| Formula | Symmetry | Method | Average first-shell bond length around the Cu site [Å] |
|---|---|---|---|
| LaYCo4Cu4As4 | Pm | GGA-PBEsol | 2.654 |
| Cu4SnSiO8 | C2/m | GGA-PBEsol | 2.037 |